At the r²SCAN+rVV10 level, cubic LiPrIn2 (space group No. 225) shows a modulus of rigidity (G) of 16 GPa and a Young's modulus of elasticity of 43 GPa. According to r²SCAN+rVV10, Cs2InH5 (space group P4/mmm) has a modulus of rigidity (G) of 12 GPa and a Young's modulus of elasticity of 30 GPa. According to r2SCAN, orthorhombic iridium tetrafluoride (space group No. 43) has a modulus of rigidity (G) of 19 GPa and a Young's modulus of elasticity of 49 GPa. At the r²SCAN+rVV10 level, triclinic USe2Br2 (space group No. 2) shows a modulus of rigidity (G) of 10 GPa and a Young's modulus of elasticity of 25 GPa. At the r²SCAN+U level, monoclinic TlScCr2O8 (space group No. 12) shows a modulus of rigidity (G) of 14 GPa and a Young's modulus of elasticity of 36 GPa. According to r²SCAN+U, monoclinic CaLaMnNbO6 (space group No. 7) has a modulus of rigidity (G) of 65 GPa and a Young's modulus of elasticity of 171 GPa. According to r²SCAN+U, orthorhombic W3O8 (space group No. 55) has a modulus of rigidity (G) of 91 GPa and a Young's modulus of elasticity of 237 GPa. At the r2SCAN level, monoclinic La3BiS6 (space group No. 11) shows a modulus of rigidity (G) of 33 GPa and a Young's modulus of elasticity of 85 GPa. According to r2SCAN, orthorhombic Al5As3Se3 (space group No. 25) has a modulus of rigidity (G) of 30 GPa and a Young's modulus of elasticity of 76 GPa. According to r2SCAN, triclinic Pd2Al13 (space group No. 2) has a modulus of rigidity (G) of 48 GPa and a Young's modulus of elasticity of 125 GPa. At the r2SCAN level, orthorhombic NbRu5 (space group No. 65) shows a modulus of rigidity (G) of 138 GPa and a Young's modulus of elasticity of 358 GPa. At the r2SCAN level, tetragonal TbCoGa5 (space group No. 123) shows a modulus of rigidity (G) of 63 GPa and a Young's modulus of elasticity of 156 GPa. At the r2SCAN level, tetragonal Fe3Rh (space group No. 123) shows a modulus of rigidity (G) of 93 GPa and a Young's modulus of elasticity of 241 GPa. At the r2SCAN level, orthorhombic BaCu2Te2 (space group No. 62) shows a modulus of rigidity (G) of 22 GPa and a Young's modulus of elasticity of 59 GPa. According to r²SCAN+rVV10, BiPO4 (space group P21/m) has a modulus of rigidity (G) of 37 GPa and a Young's modulus of elasticity of 95 GPa. At the r²SCAN+rVV10 level, monoclinic Cs4Re6S13 (space group No. 15) shows a modulus of rigidity (G) of 13 GPa and a Young's modulus of elasticity of 36 GPa. At the PBEsol level, hexagonal LaAuCd (space group No. 189) shows a modulus of rigidity (G) of 24 GPa and a Young's modulus of elasticity of 65 GPa. At the r2SCAN level, rhombohedral TmBiO3 (space group No. 161) shows a modulus of rigidity (G) of 31 GPa and a Young's modulus of elasticity of 80 GPa. At the r2SCAN level, zirconium carbosulfide MAX phase shows a modulus of rigidity (G) of 120 GPa and a Young's modulus of elasticity of 293 GPa. At the r2SCAN level, hexagonal Hf5Ge3 (space group No. 193) shows a modulus of rigidity (G) of 83 GPa and a Young's modulus of elasticity of 208 GPa. At the r²SCAN+rVV10 level, monoclinic CaLu2Te4 (space group No. 10) shows a modulus of rigidity (G) of 26 GPa and a Young's modulus of elasticity of 64 GPa. According to r2SCAN, Ruddlesden-Popper Sr3Mo2O7 (space group No. 139) has a modulus of rigidity (G) of 76 GPa and a Young's modulus of elasticity of 196 GPa. At the r2SCAN level, tetragonal HoRh2P2 (space group No. 129) shows a modulus of rigidity (G) of 59 GPa and a Young's modulus of elasticity of 160 GPa. At the r²SCAN+rVV10 level, tetragonal NaGaTe2 (space group No. 140) shows a modulus of rigidity (G) of 10 GPa and a Young's modulus of elasticity of 28 GPa.